First-principles data

Crystal & Space group & Case & Functional & Remark & Theoretical energy gap [eV] & measured \\
\hline
AlGaSb$_{2}$O$_{8}$ & P2 & - & r2SCAN & - & 2.65 & - \\
BaCu$_{2}$SiTe$_{3}$Se & Cm & - & HSE06 & - & 1.22 & - \\
Cd$_{2}$HgZn$_{3}$O$_{6}$ & P3m1 & - & PBEsol & - & 0.00 & - \\
Al3PAsSb & P3m1 & - & PBEsol & - & 0.41 & - \\
CSi$_{9}$ & I-4 & - & DD-r²SCANH & - & 1.28 & - \\
rhombohedral GeTe & - & (0001) biaxial strain, ε$_{∥}$ = +1%, ε$_{⊥}$ = 0 & DD-r²SCANH & - & 0.76 & unstrained GeTe (R3m): optical gap 0.5 eV \\
AuPS$_{2}$ & Cm & +0.8% axial strain in the [001] direction & MGGAC & - & 0.84 & - \\
BeCd$_{2}$Zn$_{2}$Te$_{5}$ & Imm2 & - & HSE06 & - & 2.08 & - \\
Na2AlGaSe4 & I-42m & - & r²SCANh & - & 3.29 & - \\
Y$_{2}$LuAlO & P4/mmm & at a pressure of 15 GPa & PBEsol & - & 0.00 & - \\
Al4Sb3As & Pm-3m & - & HSE06 & - & 0.00 & - \\
As$_{5}$P$_{3}$ & P3m1 & +2% axial strain in the [11-20] direction & HSE06+D3(BJ) & - & 0.00 & - \\
GaAl$_{2}$P$_{3}$ & P3m1 & +3% axial strain in the [0001] direction & rSCAN & - & 1.77 & - \\
LiCuAl$_{2}$Te$_{4}$ & I-4 & - & GW (G₀W₀@r²SCAN) & - & 2.60 & - \\
Hf$_{2}$TiSe$_{3}$Te$_{3}$ & P3m1 & at a pressure of 2 GPa & r2SCAN & - & 0.00 & - \\
InPbTe & C2/m & - & HISS & - & 0.00 & - \\
Na3WO3F3 & R3 & +2.4% uniaxial strain along [0001] & DD-PBE0 & - & 8.59 & - \\
SrCuYSe$_{3}$ & P2$_{1}$/m & - & WC & - & 0.65 & - \\
GaAl3Sb4 & Pmm2 & - & PBEsol & - & 0.73 & - \\
AgTaO3 & R-3c & - & HSEsol & - & 3.23 & - \\
W$_{4}$MoC$_{5}$ & P-6m2 & - & PBEsol & - & 0.00 & - \\
Ti$_{2}$MoZr$_{6}$N$_{3}$ & C2/m & -3% axial strain in the [010] direction & r2SCAN & - & 0.00 & - \\
WTiO$_{4}$ & Imm2 & - & HSE12 & - & 0.00 & - \\
InGaAl2P4 & #82 & - & PBEsol & - & 1.56 & - \\
Na$_{3}$HF$_{2}$ & Immm & +0.8% axial strain in the [001] direction & HSE06 & - & 5.81 & - \\
AlB$_{2}$P$_{2}$As & Imm2 & (100) plane strained biaxially by +1% & LC-ωPBE & - & 5.56 & - \\
Zr3SSeTe4 & P3m1, #156 & (0001)-plane biaxial strain: +1% & r²SCAN+rVV10 & - & 0.00 & - \\
Mg$_{4}$NiGa & I422 & - & AM05 & - & 0.00 & - \\
cubic Laves phase TiCr$_{2}$ & - & under +2.25% shear between [001] and [110] & TM & - & 0.00 & - \\
ScCoIr$_{2}$B$_{2}$ & Cccm & - & HSE03 & - & 0.00 & - \\
Ga2AlAs3 & P3m1 & at 1 GPa & HSE06 & - & 1.77 & - \\
RuPtO$_{4}$ & Cmmm & at a pressure of 4 GPa & HSE12s+SOC & doubtful & 1.16 & - \\